First-principles data

α-cristobalite SiO2(101) with 4.9 single silanols per nm², band of the skeletal bend at C bonded to three C and O (mixed with the skeletal bend at Hf bonded to two Cl and three O; rock of CH3 bonded to C; one mode per cell) at the reacting site after the step O-HfCl3* + tBuOH → O-HfCl2(OtBu)* + HCl (earlier: HfCl4 binds at O-H and loses Cl as HCl), 1.6 nm² cell
functional: PBEsol
remark: such values missed their lab check in r2SCAN+rVV10; the product may have lower forms
harmonic normal-mode frequency: 463 cm-1

hydroxylated (-111) surface of monoclinic HfO<sub>2</sub> with 2.3 terminal OH/nm² and 2.3 bridging OH/nm², band of the bend of OH bonded to two Hf (the 2nd highest in wavenumber of 4 such; 2 modes per cell) at the reacting site after the step (O)2HfCl2* + H2O → (O)2HfCl(OH)* + HCl (earlier: HfCl4 binds at O-H and loses Cl as HCl, then the grafted group loses Cl as HCl to another O-H), in-plane cell area of 1.3 nm²
functional: rev-vdW-DF2
remark: such values missed their lab check in r2SCAN+rVV10; the product may have lower forms
intensity-weighted ⟨ν̃_harm⟩: 934 cm-1